CH₂OH on Rh(211) in the presence of preadsorbed Cp (1.7 × 10¹⁴ cm⁻²), 1.78 nm² cell
functional: r2SCAN+rVV10//rev-vdW-DF2
remark: the same calculation in rev-vdW-DF2 missed its lab check on clean surfaces; the search may have missed a lower arrangement of the layer; the slab's lower magnetic state isn't used
reaction energy to form it from the gases CH₄, H₂O and H₂: 0.64 eV